{"formula": "Au7In2Ga2", "sg": "C2/m, monoclinic", "xc": "r²SCAN", "volume [Å³/atom]": 20.0}
{"formula": "Sc6As3P2S", "sg": "C2/m, monoclinic", "xc": "r²SCAN", "volume [Å³/atom]": 19.5}
{"formula": "Sr3Ga3Si", "sg": "C2/m, monoclinic", "xc": "r²SCAN", "volume [Å³/atom]": 27.2}
{"formula": "RuRhPt2", "sg": "Cm", "xc": "r²SCAN", "volume [Å³/atom]": 14.4}